Computed values

| Compound | Method | Remark | Result |
|---|---|---|---|
| reaction Al(CH3CH(CH2)CH3)(N(CH3)2)* → Al(N(CH3)2)* + CH3CH(CH2)CH3* on Al-terminated Al3Ti(110) | rev-vdW-DF2 | - | Al–C distance in the transition state, breaking bond 2.51 Å; magnitude of the imaginary vibrational wavenumber at the saddle point, slab kept rigid 110 cm-1; q$_{ads}$(TS), net Bader charge -0.97 e; E$_{ZPE}$(TS) − E$_{ZPE}$(IS) -0.03 eV |
| dissociation of Al(CH$_{3}$CH(CH$_{2}$)CH$_{3}$)F$_{2}$* into AlF$_{2}$* and CH$_{3}$CH(CH$_{2}$)CH$_{3}$* on Al-terminated γ-TiAl(110) | rev-vdW-DF2 | - | Al–C distance in the transition state, breaking bond 2.77 Å; magnitude of the imaginary vibrational wavenumber at the saddle point, slab kept rigid 29 cm-1; q$_{ads}$(TS), net Bader charge -1.43 e; E$_{ZPE}$(TS) − E$_{ZPE}$(IS) -0.02 eV |
| Al(CH$_{3}$)$_{3}$(ads) → Al(CH$_{3}$)$_{2}$(ads) + CH$_{3}$(ads) on mixed-terminated (Al/Co) CoAl(110) | rev-vdW-DF2 | it probably has a faster way to split; DFT didn't follow the whole path | Al–C distance in the transition state, breaking bond 2.30 Å; magnitude of the imaginary vibrational wavenumber at the saddle point, slab kept rigid 119 cm-1; q$_{ads}$(TS), net Bader charge 0.06 e; E$_{ZPE}$(TS) − E$_{ZPE}$(IS) -0.02 eV |
| step in which adsorbed Al(CH$_{3}$)$_{3}$Cl and adsorbed TaCl$_{4}$ react to give adsorbed Al(CH$_{3}$)$_{2}$Cl and adsorbed Ta(CH$_{3}$)Cl$_{4}$ on Al-terminated Al$_{3}$Ta(110) | rev-vdW-DF2 | - | Al–C distance in the transition state, breaking bond 2.53 Å; carbon-tantalum distance in the activated complex (bond being formed) 3.00 Å; magnitude of the imaginary vibrational wavenumber at the saddle point, slab kept rigid 54 cm-1; q$_{ads}$(TS), net Bader charge -2.24 e; E$_{ZPE}$(TS) − E$_{ZPE}$(IS) 0.03 eV |
| Al(CH$_{3}$)I$_{2}$(a) → AlI$_{2}$(a) + CH$_{3}$(a), θ-CuAl$_{2}$(001), Al termination | rev-vdW-DF2 | - | Al–C distance in the transition state, breaking bond 2.59 Å; magnitude of the imaginary vibrational wavenumber at the saddle point, slab kept rigid 106 cm-1; q$_{ads}$(TS), net Bader charge -0.73 e; E$_{ZPE}$(TS) − E$_{ZPE}$(IS) -0.02 eV |
| the reaction Al(CH3CH(CH2)CH3)Cl* → AlCl* + CH3CH(CH2)CH3* on Al-terminated RuAl(100) | rev-vdW-DF2 | - | Al–C distance in the transition state, breaking bond 2.58 Å; magnitude of the imaginary vibrational wavenumber at the saddle point, slab kept rigid 56 cm-1; q$_{ads}$(TS), net Bader charge -1.25 e; E$_{ZPE}$(TS) − E$_{ZPE}$(IS) -0.05 eV |
| Al(CH$_{3}$)$_{2}$Cl* fragmentation step giving Al(CH$_{3}$)Cl* + CH$_{3}$* on an Rh(111) slab | rev-vdW-DF2 | it probably has a faster way to split | Al–C distance in the transition state, breaking bond 2.47 Å; magnitude of the imaginary vibrational wavenumber at the saddle point, slab kept rigid 58 cm-1; q$_{ads}$(TS), net Bader charge 0.75 e; E$_{ZPE}$(TS) − E$_{ZPE}$(IS) -0.02 eV |
| Al(C$_{2}$H$_{5}$)$_{2}$Cl(ads) → Al(C$_{2}$H$_{5}$)Cl(ads) + C$_{2}$H$_{5}$(ads) on mixed-terminated (Al/Ir) IrAl(110) | rev-vdW-DF2 | - | Al–C distance in the transition state, breaking bond 2.82 Å; magnitude of the imaginary vibrational wavenumber at the saddle point, slab kept rigid 28 cm-1; q$_{ads}$(TS), net Bader charge 0.33 e; E$_{ZPE}$(TS) − E$_{ZPE}$(IS) -0.01 eV |
| reaction Al(C2H5)(EtCp)* → Al(EtCp)* + C2H5* on Al/Ni-terminated NiAl(110) | rev-vdW-DF2 | - | Al–C distance in the transition state, breaking bond 2.64 Å; magnitude of the imaginary vibrational wavenumber at the saddle point, slab kept rigid 99 cm-1; q$_{ads}$(TS), net Bader charge 0.09 e; E$_{ZPE}$(TS) − E$_{ZPE}$(IS) 0.01 eV |
| reaction AlH2(Cp)* → AlH2* + (Cp)* on Al/Sc-terminated Al3Sc(111) | rev-vdW-DF2 | - | Al–C distance in the transition state, breaking bond 2.53 Å; magnitude of the imaginary vibrational wavenumber at the saddle point, slab kept rigid 43 cm-1; q$_{ads}$(TS), net Bader charge -0.80 e; E$_{ZPE}$(TS) − E$_{ZPE}$(IS) -0.02 eV |
| the reaction Al(C2H5)(Cp)* → Al(Cp)* + C2H5* on Al/Rh-terminated RhAl(110) | rev-vdW-DF2 | - | Al–C distance in the transition state, breaking bond 2.49 Å; magnitude of the imaginary vibrational wavenumber at the saddle point, slab kept rigid 128 cm-1; q$_{ads}$(TS), net Bader charge 0.30 e; E$_{ZPE}$(TS) − E$_{ZPE}$(IS) -0.01 eV |
| the reaction Al(CH3)* → Al* + CH3* on Mo(321) | rev-vdW-DF2 | - | Al–C distance in the transition state, breaking bond 2.61 Å; magnitude of the imaginary vibrational wavenumber at the saddle point, slab kept rigid 78 cm-1; q$_{ads}$(TS), net Bader charge 0.12 e; E$_{ZPE}$(TS) − E$_{ZPE}$(IS) -0.04 eV |